Calculated properties

## trigonal NaLiTeCl$_6$ (P$\bar{3}$1c)
r2SCAN+rVV10 results
volume: 24 Å³/atom

## hexagonal Sc$_6$ZnSn$_2$ (P$\bar{6}$2m)
r²SCAN results
sizes of spin moments (with spin-orbit coupling, Sc): 0.45 μB
net spin moment (with spin-orbit coupling): 4.87 μB per formula unit

## Pd2PtAl (Fmmm)
r²SCAN results
shear modulus: 48.7 GPa
Young's modulus: 135 GPa
Poisson ratio: 0.38
density: 12.3 g/cm³
hydrostatic bulk modulus: 192 GPa
universal anisotropy index: 2.1

## orthorhombic HfZrCu (Cmcm)
r²SCAN results
mean Bader charge (Hf): 0.34 e
mean Bader charge (Zr): 0.90 e
mean Bader charge (Cu): -1.24 e

## tetragonal Sc$_5$Co$_4$In (P4/mmm)
r²SCAN results
log moment slope with log volume: 1.66
hydrostatic bulk modulus: 91.2 GPa

## monoclinic Cs$_3$RbV$_2$O$_7$ (C2/m)
r²SCAN results
electron mass (along b): 3.7 m_e
electron mass (normal to the bc plane): 4.3 m_e
electron mass (along c): 6.9 m_e

## RbBaTaS4 (Pnma)
r2SCAN+rVV10 results
mean Bader basin volume (Rb): 28.1 Å³
mean Bader basin volume (Ba): 26.9 Å³
mean Bader basin volume (Ta): 14.3 Å³
mean Bader basin volume (S): 33.7 Å³

## SrSO4 (P6422)
HSE results
calculated least direct gap: 7.29 eV
calculated band gap with spin-orbit coupling: 7.29 eV

## triclinic Na$_5$U$_2$Cl$_{12}$ (P$\bar{1}$)
HSE results
sizes of the largest moments within atomic spheres (U): 2.29 μB

## monoclinic TlCuGaF$_6$ (C2)
r²SCAN results
energy above hull: 31 meV/atom
cohesive energy: 3.90 eV/atom
density: 5.17 g/cm³
formation energy with spin-orbit coupling: -2.314 eV/atom

## tetragonal Y$_2$NiCu$_3$Ga$_4$ (P$\bar{4}$m2)
r²SCAN results
remark: metallic, and in good metals electrons carry most of the heat
electronic thermal conductivity by Wiedemann Franz at 300 K: 35 W/(m K)
bulk over shear modulus: 2.49
longitudinal sound speed: 4.85 km/s
transverse sound speed: 2.48 km/s
mean sound speed: 2.78 km/s
Debye temperature: 325 K
minimum lattice thermal conductivity: 0.84 W/(m K)

## tetragonal Ba$_4$Zn$_3$Bi$_8$ (P$\bar{4}$m2)
r2SCAN+rVV10 results
interband ε2 (0.5 eV): 32
interband ε2 (0.75 eV): 8.6
interband ε2 (1 eV): 4.6
interband ε2 (1.25 eV): 3.8
interband ε2 (1.5 eV): 4.0
interband ε2 (2 eV): 6.7